r2SCAN gives HfO2:Y (monoclinic P21/c, Y = 12.5% of cations, compensating V_O = 3.12% of O sites, adjacent cation planes ⊥ polar-phase b filled sequentially with Y) (Hf28Y4O62 periodic cell, no epitaxial constraint, relaxed lattice) (remark: not checked against measurements) a calculated band gap (counting any defect levels) of 4.06 eV.
LDA gives a bilayer of GaSe-type GaInS2 (S-Ga-In-S from the bottom) on SnS2 in AbC BaaB stacking (atomic planes listed from the bottom, A/B/C for anions, layers strained to share one in-plane unit cell) (remark: not checked against measurements) a calculated band gap of 0.78 eV.
HSE06 on r²SCAN+rVV10 geometries gives layered hexagonal phase of AlN containing magnesium at 16.7% and silicon at 16.7% of the cation sites, constrained to stay flat (epitaxially strained to the (0001) plane of the wurtzite phase at +2% biaxial strain, single Al32Mg8Si8N48 SQS) (remark: this method missed its lab check) a calculated band gap (counting any defect levels) of 4.24 eV.
HSE06 on r²SCAN+rVV10 geometries gives Zn+Hf co-substituted rocksalt Al0.67Sc0.33N (cation-site fractions: 8.33% Zn, 8.33% Hf) (zero pressure, one Al24Sc16Hf4Zn4N48 SQS) (remark: this method missed its lab check) a calculated band gap (counting any defect levels) of 1.55 eV.
HSE06 on r²SCAN+rVV10 geometries predicts that wurtzite GaN co-doped with Be (25% of cation sites) and Si (25% of cation sites) (zero pressure, one Ga24Be12Si12N48 SQS) (remark: this method missed its lab check) has a calculated band gap (counting any defect levels) of 4.08 eV.
HSE06 on r²SCAN+rVV10 geometries gives wurtzite AlN co-doped with Mg (25% of cation sites) and W (8.33% of cation sites) (no applied stress, one quasirandom Al32Mg12W4N48 supercell, single-domain homogeneous reversal by way of the h-BN-type structure) (remark: an electronic state is unsure; a structure has almost no gap, so the k-mesh may be too coarse) a calculated band gap (at the transition state) of 0.40 eV.
HSE06 on r²SCAN+rVV10 geometries predicts that wurtzite GaN co-doped with Mg (25% of cation sites) and Sn (25% of cation sites) (zero pressure, one Ga24Mg12Sn12N48 SQS) (remark: this method missed its lab check) has a calculated band gap (counting any defect levels) of 1.64 eV.
HSE06 on r²SCAN+rVV10 geometries gives polar orthorhombic (Pca21) ZrO2 with Er on 6.25% of the cation sites and compensating vacancies on 1.56% of the O sites ((111) film at +2% biaxial strain, one quasi-random Zr30Er2O63 cell, uniform polarization reversal with oxygen crossing the cation planes, through Pbcm) (remark: 4f levels left out) a calculated band gap (at the transition state) of 4.75 eV.